formula, symmetry, case, theory, result
Rh₅VSc₂B₂, P4/mbm, "neutral rhodium-on-vanadium antisite defect (Rh_V), 40-atom cell, from the pure elements", r2SCAN+rVV10, formation enthalpy 1.26 eV
Hf₂BTe, R3̄m, -, MS-PBEl, N(E) within ~0.4 eV of EF 0.397 states/eV per atom